Simulation summary

Within DFT (PBEsol), a (112̄0)-oriented IrRu₃ surface in No. 187 (8.1 Å film) is found to have a computed band gap of 0.0 eV.